- Mg8Pd2Zn (C2/m): DFT-r2SCAN unscreened Drude plasma frequency ħω_p 5.95 eV, minimum unscreened plasma energy over polarizations 4.96 eV, first (lowest) plasmon energy 11.35 eV, plasmonic FOM (−Re ε/Im ε) at 633 nm 1.4, absorptance averaged over the solar spectrum in the opaque limit 21 %, T$_{vis}$ of a 10 nm film 26 %
- Sr$_2$Zn$_6$Sn$_3$ (P-62m): DFT-r2SCAN unscreened Drude plasma frequency ħω_p 2.90 eV, minimum unscreened plasma energy over polarizations 2.06 eV, first (lowest) plasmon energy 11.76 eV, interband absorption onset energy 0.40 eV, absorptance averaged over the solar spectrum in the opaque limit 46 %, T$_{vis}$ of a 10 nm film 14 %
- La$_2$AgAl$_7$ (P4mm): DFT-r2SCAN unscreened Drude plasma frequency ħω_p 2.53 eV, minimum unscreened plasma energy over polarizations 2.03 eV, first (lowest) plasmon energy 13.23 eV, plasmonic FOM (−Re ε/Im ε) at 633 nm 0.14, absorptance averaged over the solar spectrum in the opaque limit 37 %, T$_{vis}$ of a 10 nm film 17 %
- CaMg$_2$Ga$_{10}$ (Fmmm): DFT-r2SCAN unscreened Drude plasma frequency ħω_p 6.97 eV, minimum unscreened plasma energy over polarizations 6.42 eV, first (lowest) plasmon energy 13.19 eV, plasmonic FOM (−Re ε/Im ε) at 633 nm 0.91, absorptance averaged over the solar spectrum in the opaque limit 19 %, T$_{vis}$ of a 10 nm film 10 %
- Y$_8$As$_3$PTe$_4$ (R-3m): r²SCAN+rVV10 unscreened Drude plasma frequency ħω_p 3.88 eV, minimum unscreened plasma energy over polarizations 2.93 eV, first (lowest) plasmon energy 16.23 eV, absorptance averaged over the solar spectrum in the opaque limit 61 %, T$_{vis}$ of a 10 nm film 58 %, width of the hyperbolic frequency range 0.42 eV
- Sc$_4$Pb$_2$N (I4/mmm): DFT-r2SCAN unscreened Drude plasma frequency ħω_p 2.04 eV, minimum unscreened plasma energy over polarizations 1.89 eV, first (lowest) plasmon energy 14.55 eV, absorptance averaged over the solar spectrum in the opaque limit 53 %, T$_{vis}$ of a 10 nm film 28 %, width of the hyperbolic frequency range 0.00 eV
- MgPd$_3$Al$_3$ (R-3m): DFT-r2SCAN unscreened Drude plasma frequency ħω_p 7.31 eV, minimum unscreened plasma energy over polarizations 7.22 eV, first (lowest) plasmon energy 16.09 eV, plasmonic FOM (−Re ε/Im ε) at 633 nm 2.7, absorptance averaged over the solar spectrum in the opaque limit 26 %, T$_{vis}$ of a 10 nm film 61 %
- MgCu$_4$Sn (F-43m): DFT-r2SCAN unscreened Drude plasma frequency ħω_p 4.27 eV, first (lowest) plasmon energy 13.67 eV, interband absorption onset energy 0.61 eV, plasmonic FOM (−Re ε/Im ε) at 633 nm 0.72, absorptance averaged over the solar spectrum in the opaque limit 33 %, T$_{vis}$ of a 10 nm film 14 %
- ZrPtAgIn (F-43m): DFT-r2SCAN unscreened Drude plasma frequency ħω_p 3.11 eV, first (lowest) plasmon energy 12.70 eV, interband absorption onset energy 0.77 eV, absorptance averaged over the solar spectrum in the opaque limit 48 %, T$_{vis}$ of a 10 nm film 28 %, avg. Im ε$_{inter}$ for λ from 800 to 2500 nm 21
- Y$_2$MnAl$_3$ (P6$_3$/mmc): DFT-r2SCAN unscreened Drude plasma frequency ħω_p 3.11 eV, minimum unscreened plasma energy over polarizations 2.82 eV, first (lowest) plasmon energy 14.43 eV, plasmonic FOM (−Re ε/Im ε) at 633 nm 0.01, absorptance averaged over the solar spectrum in the opaque limit 43 %, T$_{vis}$ of a 10 nm film 23 %
- Nb$_6$RhZn (I4/mmm): DFT-r2SCAN unscreened Drude plasma frequency ħω_p 3.79 eV, minimum unscreened plasma energy over polarizations 3.20 eV, first (lowest) plasmon energy 11.63 eV, plasmonic FOM (−Re ε/Im ε) at 633 nm 0.16, absorptance averaged over the solar spectrum in the opaque limit 34 %, T$_{vis}$ of a 10 nm film 14 %
- La$_3$Rh$_2$Zn (P4/mmm): DFT-r2SCAN unscreened Drude plasma frequency ħω_p 3.59 eV, minimum unscreened plasma energy over polarizations 2.69 eV, first (lowest) plasmon energy 10.83 eV, absorptance averaged over the solar spectrum in the opaque limit 41 %, T$_{vis}$ of a 10 nm film 22 %, width of the hyperbolic frequency range 0.00 eV
- LaScNi2Sn2 (P-3m1): DFT-r2SCAN unscreened Drude plasma frequency ħω_p 3.63 eV, minimum unscreened plasma energy over polarizations 3.39 eV, first (lowest) plasmon energy 13.55 eV, absorptance averaged over the solar spectrum in the opaque limit 52 %, T$_{vis}$ of a 10 nm film 32 %, width of the hyperbolic frequency range 0.00 eV
- BaAg$_5$In (I-4m2): DFT-r2SCAN unscreened Drude plasma frequency ħω_p 4.19 eV, plasmonic FOM (−Re ε/Im ε) at 633 nm 1.1, absorptance averaged over the solar spectrum in the opaque limit 31 %, T$_{vis}$ of a 10 nm film 35 %, width of the hyperbolic frequency range 0.00 eV, avg. Im ε$_{inter}$ for λ from 800 to 2500 nm 47
- Zn$_2$Ga$_4$Sn (C2/m): DFT-r2SCAN unscreened Drude plasma frequency ħω_p 8.21 eV, minimum unscreened plasma energy over polarizations 7.67 eV, first (lowest) plasmon energy 13.59 eV, plasmonic FOM (−Re ε/Im ε) at 633 nm 1.5, absorptance averaged over the solar spectrum in the opaque limit 13 %, T$_{vis}$ of a 10 nm film 8 %
- La$_2$Pd$_2$Cu (C2/m): DFT-r2SCAN unscreened Drude plasma frequency ħω_p 2.99 eV, minimum unscreened plasma energy over polarizations 2.29 eV, first (lowest) plasmon energy 10.10 eV, plasmonic FOM (−Re ε/Im ε) at 633 nm 0.15, absorptance averaged over the solar spectrum in the opaque limit 43 %, T$_{vis}$ of a 10 nm film 34 %
- MoZn$_2$Al (P4/mmm): DFT-r2SCAN unscreened Drude plasma frequency ħω_p 4.64 eV, minimum unscreened plasma energy over polarizations 4.28 eV, first (lowest) plasmon energy 16.79 eV, absorptance averaged over the solar spectrum in the opaque limit 50 %, T$_{vis}$ of a 10 nm film 36 %, width of the hyperbolic frequency range 0.00 eV
- Cu$_5$ZnIn$_2$ (P4/mmm): DFT-r2SCAN unscreened Drude plasma frequency ħω_p 8.70 eV, first (lowest) plasmon energy 12.85 eV, plasmonic FOM (−Re ε/Im ε) at 633 nm 0.02, absorptance averaged over the solar spectrum in the opaque limit 25 %, T$_{vis}$ of a 10 nm film 26 %, width of the hyperbolic frequency range 0.00 eV
- Ti$_3$CTe$_3$ (P2$_1$/m): DFT-r2SCAN unscreened Drude plasma frequency ħω_p 2.10 eV, minimum unscreened plasma energy over polarizations 0.44 eV, first (lowest) plasmon energy 18.45 eV, absorptance averaged over the solar spectrum in the opaque limit 54 %, T$_{vis}$ of a 10 nm film 36 %, width of the hyperbolic frequency range 0.34 eV
- Rh$_2$InSi (P4/mmm): DFT-r2SCAN unscreened Drude plasma frequency ħω_p 5.24 eV, minimum unscreened plasma energy over polarizations 4.83 eV, first (lowest) plasmon energy 18.76 eV, absorptance averaged over the solar spectrum in the opaque limit 47 %, T$_{vis}$ of a 10 nm film 26 %, width of the hyperbolic frequency range 0.00 eV
- Hf2TiPd2Al5 (P4/mbm): DFT-r2SCAN unscreened Drude plasma frequency ħω_p 2.80 eV, first (lowest) plasmon energy 16.80 eV, plasmonic FOM (−Re ε/Im ε) at 633 nm 0.05, absorptance averaged over the solar spectrum in the opaque limit 42 %, T$_{vis}$ of a 10 nm film 23 %, width of the hyperbolic frequency range 0.00 eV
- BaIrCu$_2$ (R3m): DFT-r2SCAN unscreened Drude plasma frequency ħω_p 3.96 eV, minimum unscreened plasma energy over polarizations 2.13 eV, first (lowest) plasmon energy 16.90 eV, absorptance averaged over the solar spectrum in the opaque limit 48 %, T$_{vis}$ of a 10 nm film 30 %, width of the hyperbolic frequency range 0.00 eV
- MoCrNiRh (Pmmm): DFT-r2SCAN unscreened Drude plasma frequency ħω_p 5.19 eV, minimum unscreened plasma energy over polarizations 4.72 eV, first (lowest) plasmon energy 9.43 eV, absorptance averaged over the solar spectrum in the opaque limit 34 %, T$_{vis}$ of a 10 nm film 9 %, width of the hyperbolic frequency range 0.00 eV
- Zr$_2$NiIr (Amm2): DFT-r2SCAN unscreened Drude plasma frequency ħω_p 4.17 eV, minimum unscreened plasma energy over polarizations 3.53 eV, first (lowest) plasmon energy 14.44 eV, plasmonic FOM (−Re ε/Im ε) at 633 nm 0.03, absorptance averaged over the solar spectrum in the opaque limit 41 %, T$_{vis}$ of a 10 nm film 22 %
- FeCo$_2$ (I4/mmm): DFT-r2SCAN unscreened Drude plasma frequency ħω_p 7.28 eV, minimum unscreened plasma energy over polarizations 7.01 eV, first (lowest) plasmon energy 8.75 eV, plasmonic FOM (−Re ε/Im ε) at 633 nm 0.28, absorptance averaged over the solar spectrum in the opaque limit 35 %, T$_{vis}$ of a 10 nm film 30 %
- Ag2Zn3Al2 (C2/m): DFT-r2SCAN unscreened Drude plasma frequency ħω_p 7.74 eV, minimum unscreened plasma energy over polarizations 5.30 eV, first (lowest) plasmon energy 11.96 eV, plasmonic FOM (−Re ε/Im ε) at 633 nm 1.2, absorptance averaged over the solar spectrum in the opaque limit 19 %, T$_{vis}$ of a 10 nm film 18 %
- YZrRhIr (P4mm): DFT-r2SCAN unscreened Drude plasma frequency ħω_p 5.13 eV, minimum unscreened plasma energy over polarizations 4.82 eV, first (lowest) plasmon energy 11.53 eV, plasmonic FOM (−Re ε/Im ε) at 633 nm 0.06, absorptance averaged over the solar spectrum in the opaque limit 44 %, T$_{vis}$ of a 10 nm film 34 %
- LaPd$_2$Sb$_2$ (I4/mmm): DFT-r2SCAN unscreened Drude plasma frequency ħω_p 4.10 eV, minimum unscreened plasma energy over polarizations 3.92 eV, first (lowest) plasmon energy 12.98 eV, absorptance averaged over the solar spectrum in the opaque limit 46 %, T$_{vis}$ of a 10 nm film 28 %, width of the hyperbolic frequency range 0.00 eV
- BaLa2Zn6 (P6/mmm): DFT-r2SCAN unscreened Drude plasma frequency ħω_p 3.61 eV, minimum unscreened plasma energy over polarizations 3.44 eV, first (lowest) plasmon energy 11.00 eV, plasmonic FOM (−Re ε/Im ε) at 633 nm 0.52, absorptance averaged over the solar spectrum in the opaque limit 36 %, T$_{vis}$ of a 10 nm film 35 %
- Y$_6$Pd$_5$Pt (Cmmm): DFT-r2SCAN unscreened Drude plasma frequency ħω_p 5.91 eV, minimum unscreened plasma energy over polarizations 5.71 eV, first (lowest) plasmon energy 11.18 eV, plasmonic FOM (−Re ε/Im ε) at 633 nm 0.69, absorptance averaged over the solar spectrum in the opaque limit 39 %, T$_{vis}$ of a 10 nm film 49 %
- Zr$_2$Ni$_4$ZnAl (P-3m1): DFT-r2SCAN unscreened Drude plasma frequency ħω_p 4.46 eV, minimum unscreened plasma energy over polarizations 4.18 eV, first (lowest) plasmon energy 14.72 eV, absorptance averaged over the solar spectrum in the opaque limit 44 %, T$_{vis}$ of a 10 nm film 29 %, width of the hyperbolic frequency range 0.00 eV
- La$_2$PdPt (Amm2): DFT-r2SCAN unscreened Drude plasma frequency ħω_p 4.96 eV, minimum unscreened plasma energy over polarizations 4.29 eV, first (lowest) plasmon energy 11.10 eV, absorptance averaged over the solar spectrum in the opaque limit 46 %, T$_{vis}$ of a 10 nm film 34 %, width of the hyperbolic frequency range 0.00 eV